Simulation summary

At the DFT (LDA) level, an ultrathin sheet of Sb2SeTe2 (two layers, parallel, Te over Sb) (remark: doubtful) shows an ionization potential (IP) of 5.36 eV.
According to DFT-PBE, ordered PbSnSTe0.5Se0.5 [No. 25] (2 + 2 superlattice) has an average distance d_avg from Se to the 6 nearest atoms of 3.061 angstrom.
According to RPBE, ordered Sn0.5Ge0.25Si0.25O2 [No. 82] has an electron band mass of 0.22 m_e.
According to DFT (LDA), the Hf-Fe-Ni compound HfFeNi [No. 74] (1 + 1 superlattice) has a calculated band gap Eg of 0.00 eV.
At the DFT-PBE level, the Co-Rh-Ni-Cu compound CoRhNi2Cu2 [No. 25] (2 + 2 superlattice) shows a mean atomic volume of 11.9 Å^3/atom.
According to DFT-PBE, a sheet of TaS2 has an electronic DOS in a window of about ±0.2 eV centered on the Fermi energy of 0.492 states/eV per atom.
According to DFT-PBE, a sheet of HfSTe (remark: doubtful: it includes the strain energy of another functional's geometry) has a formation enthalpy of -1.19 eV/atom.
According to PET-OMat-S+D3(BJ) (machine-learned potential), an ultrathin sheet of ZrNBr (two layers, turned 180°, Br over Br) has an interlayer binding energy of the bilayer of 0.232 J m⁻².
At the r2SCAN+rVV10 level, the Ti-W compound TiW2 [No. 69] (remark: doubtful: it includes the strain energy of another functional's geometry) shows a formation enthalpy of -0.01 eV/atom.
According to DFT-PBEsol, WNbGeSi3 [No. 8] has a mean atomic volume of 14.2 Å^3/atom.
According to DFT-PBEsol, PbHg2GeO6 [No. 155] (2 + 2 superlattice) has a crystallographic density Dx of 10.38 g/cc, an average nearest-neighbour interatomic distance of 2.043 angstrom, a length of lattice vector a of 5.546 angstrom, a lattice parameter c of 28.00 angstrom, an average distance d_avg from Pb to the 6 nearest atoms of 2.170 angstrom and an average distance d_avg from Ge to the 6 nearest atoms of 1.955 angstrom.
According to DFT-PBEsol, ordered Hf0.5Zr0.5TiN [No. 4] (2 + 2 superlattice) has an electronic DOS in a window of about ±0.4 eV centered on the Fermi energy of 0.525 states/eV per atom.
According to PET-OMat-S (machine-learned potential), the Co-Ni-Cu-Al compound CoNiCu2Al4 [No. 123] (1 + 1 superlattice) has a formation enthalpy of -0.43 eV/atom.
According to DFT-PBEsol, ZrSnGeSiO8 [Pm] (2 + 2 superlattice) has a directional harmonic mean hole mass ⟨1/mh*⟩⁻¹ of 1.697 m_e.
At the SCAN level, the tungsten vanadium oxide WVO4 [No. 30] shows a net magnetic moment μ of 0.47 μ_B/atom.
At the rSCAN level, ordered Al0.25In0.25Ga0.5Sb [No. 16] (1 + 1 superlattice) shows a calculated band gap Eg of 0.00 eV.